First-principles data

[r2SCAN] amorphous indium gallium zinc oxide with an atomic ratio of In:Ga:Zn = 1:3:2, Zn atom (bonded to 4 O; 3.67 Å from the defect) at an O vacancy holding one H (charge -1; as H on metal; the missing O was bonded to 1 In and 2 Ga; nearest metals Ga at 1.5 Å, Ga at 1.7 Å, In at 2.7 Å, Zn at 3.1 Å and In at 3.5 Å) (remark: such values missed their lab check; a learned potential made the glass; metals trap two of the electrons, and in HSE06 such forms are almost never as stable as charge +1): quadrupole coupling C_Q of ⁶⁷Zn = -29.8 MHz, field-gradient asymmetry η = 0.56
[LAK on r2SCAN geometries] glassy InGaZnO₄, Zn atom (bonded to 4 O; 2.95 Å from the defect) at interstitial H (charge -1; as H on metal; nearest metals Zn at 1.7 Å, Ga at 1.8 Å, Zn at 2.7 Å, Ga at 2.9 Å and Zn at 3.0 Å) (remark: such values missed their lab check; a learned potential made the glass; usually not the lowest form at this charge): quadrupole coupling C_Q of ⁶⁷Zn = -20.9 MHz
[r2SCAN] amorphous In-Ga-Zn oxide (In:Ga:Zn = 1:3:6), Zn atom (bonded to 4 O; 3.19 Å from the defect) at an O vacancy holding one H (charge +1; as H on metal; the missing O was bonded to 1 In and 2 Zn; nearest metals Zn at 1.9 Å, In at 2.1 Å, Zn at 2.4 Å, Zn at 3.0 Å and Zn at 3.0 Å) (remark: such values missed their lab check; a learned potential made the glass): quadrupole coupling C_Q of ⁶⁷Zn = -20.8 MHz, field-gradient asymmetry η = 0.79
[HSE06 on r2SCAN geometries] amorphous indium gallium zinc oxide with an atomic ratio of In:Ga:Zn = 1:1:2, Zn atom (bonded to 4 O; 3.43 Å from the defect) at interstitial H (charge -1; as H on metal; nearest metals Zn at 1.7 Å, In at 1.9 Å, Zn at 2.7 Å, Ga at 2.9 Å and Zn at 3.4 Å) (remark: such values missed their lab check; a learned potential made the glass; usually not the lowest form at this charge; includes a lasting rearrangement of the glass): quadrupole coupling C_Q of ⁶⁷Zn = 20.9 MHz